{"compound": "Li2PbF6", "space_group": "P-31m", "method": "DFT-LDA", "CBM effective mass [m_0]": 0.81}
{"compound": "Na2PbHgCl6", "space_group": "R3", "method": "DFT-LDA", "CBM effective mass [m_0]": 0.96}